Calculated properties

fourth intermediate in the aqueous cleavage of the Ge-N bond of GeF3-NHGe(OH)3 (a cluster model of the oxidised surface of a nitride of Ge) by HCl, 3 further explicit waters, etchant at 1 mol/L, its parts already together, associative path; at this point: adduct by ωB97M-V/SMD//B3LYP-D4 -> WBI of the Ge–N bond to the leaving group 0.43, IAO charge on the central Ge atom 1.65 e, IAO-derived partial atomic charge on the N being displaced -0.88 e